- orthorhombic TiHfO4 [Cmmm]: PBEsol (remark: without LO-TO splitting) highest zone-center phonon frequency 800 cm-1
- GeSe2, sheet, +1.6% biaxial strain in its plane: PET-MAD-S 1.6 (machine-learned potential) (remark: without LO-TO splitting) highest zone-center phonon frequency 296 cm-1
- rocksalt barium telluride: PBEsol (remark: without LO-TO splitting) highest zone-center phonon frequency 96 cm-1
- Al2AsSb [R3m], +0.8% biaxial strain in the (10-10) plane: SevenNet-0 (machine-learned potential) (remark: without LO-TO splitting) highest zone-center phonon frequency 308 cm-1
- orthorhombic MgW [Cmmm], -1% equibiaxial strain in (010): PET-OMat-S (machine-learned potential) (remark: without LO-TO splitting) highest zone-center phonon frequency 302 cm-1
- orthorhombic Cd4SSe2Te [Pmm2]: Stillinger-Weber (force field) (remark: without LO-TO splitting) highest zone-center phonon frequency 364 cm-1
- CdSnSb2 [R3m]: PET-OMAD-S (machine-learned potential) (remark: without LO-TO splitting) highest zone-center phonon frequency 186 cm-1
- SnSiO4 [P2]: rigid-ion Morse (force field) (remark: without LO-TO splitting) highest zone-center phonon frequency 994 cm-1